Computed values

[HSE06] Cd₃Bi₂OF₁₀ (R3̄m, #166): calculated energy band gap = 4.02 eV
[r²SCAN] Ta₂CH (P3m1, #156): shear modulus = 127 GPa, modulus of elasticity in tension = 327 GPa
[r²SCAN] Ru₂Tm₃Pr₂ (C2/c, #15): E_f = -0.34 eV atom⁻¹
[r²SCAN] Os₄Y₅Ca₇O₂₄ (P1, #1): E_f = -2.77 eV atom⁻¹
[r²SCAN] BiCuCl4 (I41/a): mean atomic volume = 23.3 Å³/atom
[r²SCAN] ZnAu₃LaBa (P2₁/m, #11): net spin moment = 0.00 μB/atom
[r²SCAN] TiIrP (F-43m), (111) surface (remark: may be polar): surface energy = 1.90 J/m²
[r²SCAN] Sn₄Cu₄Hf₃ (P4̄3m, #215), (100) slab: surface energy = 1.37 J/m²
[HSE06] calcium erbium sulfide (Pnma, #62) (remark: 4f levels left out): calculated direct gap Eg^dir = 2.42 eV
[r2SCAN+U+rVV10] α-quartz germania (P3₁21, #152): calculated direct gap Eg^dir = 4.24 eV [experimental value: band gap 6.6 eV (hexagonal, quartz type)]
[HSE06] Al₄La₂O₉ (Pbam, #55): calculated direct gap Eg^dir = 5.35 eV
[r2SCAN+rVV10] Y₄K₃Te₈ (R3̄m, #166): mean atomic volume = 35.1 Å³/atom